First-principles data

B<sub>2</sub>La<sub>2</sub>MgO<sub>7</sub> (P-42<sub>1</sub>m) was studied in HSE06, where its net magnetic moment μ equals 0.0 μB per atom. Be<sub>8</sub>CoNi<sub>4</sub> (C2/m) was studied in r²SCAN, where its enthalpy of formation equals -0.4 eV per atom. Si(SeO3)2 (P-3) was studied in r²SCAN, where its net magnetic moment μ equals 0.0 μB per atom. Ge<sub>4</sub>Hf<sub>4</sub>O<sub>20</sub>PbSr<sub>3</sub> (C2) was studied in r²SCAN, where its incompressibility equals 111 GPa. Os<sub>3</sub>Sb<sub>2</sub>Zr<sub>2</sub> (R3m) was studied in r²SCAN, where its volume per atom equals 19 Å^3/atom. Be2AlVO6 (C2) (temperature: 300, grain: 20) was studied in HSE06, where its largest eigenvalue of the κ<sub>l</sub> tensor at room temperature (HSE06 + BTE) equals 22.91 W/m-K, its mean lattice contribution to the thermal conductivity at room temperature with all elements monoisotopic (Boltzmann equation, HSE06) equals 18.86 W/m-K, its HSE06-BTE ratio of four-phonon to total scattering for heat-conducting modes at room temperature equals 2.7 %, its MFP below which phonons contribute 50% of κ<sub>lat</sub> at room temperature (HSE06, BTE) equals 76.9 nm, its lattice thermal conductivity κ<sub>a</sub> at room temperature (Boltzmann transport, HSE06 hybrid functional) equals 22.64 W/m-K and its lattice thermal conductivity along the b axis at room temperature from the Boltzmann transport equation with HSE06 equals 16.48 W/m-K. Hf<sub>3</sub>Se (Cmcm) was studied in r²SCAN, where its net magnetic moment μ equals 0.0 μB per atom. Al<sub>2</sub>N<sub>3</sub>Y (Cmc2<sub>1</sub>) was studied in HSE06, where its computed band-gap energy equals 3.4 eV.